Computed values

LiBa2Si3 (P6/mmm), (20-21) surface plane by DFT (PBE) -> vacuum work function 3.0 eV
BaPd2Si (Pnma), (011) surface plane by r2SCAN meta-GGA -> vacuum work function 2.5 eV
YPt2 (Fd-3m), (110) surface by DFT (PBE) -> vacuum work function 4.1 eV
WAs2 (C2/m), (10-1) surface plane by r2SCAN meta-GGA -> vacuum work function 5.1 eV
Pd6P (I4/mmm), (101) surface plane by r2SCAN meta-GGA -> vacuum work function 4.6 eV
Li4BaNi (P4/nbm), (102) surface plane, no spin by r2SCAN meta-GGA -> vacuum work function 2.7 eV
antiperovskite Y3SnC, (110) surface plane by r²SCAN+rVV10 -> vacuum work function 2.7 eV
BaYPb (Pnma), (101) surface by DFT (PBE) -> vacuum work function 2.3 eV
LaSi2 (P6/mmm), (20-21) surface plane by DFT (PBE) -> vacuum work function 3.8 eV
CaRuSi3 (I4mm), (100) surface plane by r2SCAN meta-GGA -> vacuum work function 3.9 eV
NbIrGe (Pnma), (001) surface plane by r2SCAN meta-GGA -> vacuum work function 4.5 eV
PdPtCu (C2/m), (110) surface plane by r2SCAN meta-GGA -> vacuum work function 4.8 eV
B1 ScN, (100) surface plane by DFT (PBE) -> vacuum work function 3.5 eV
ScRe2 (P63/mmc), (0001) surface by DFT (PBE) -> vacuum work function 3.0 eV
VW (Cmmm), (111) surface plane by r²SCAN+rVV10 -> vacuum work function 5.0 eV
LaYCoRu3 (P-3m1), (0001) surface plane, no spin by DFT (PBE) -> vacuum work function 2.3 eV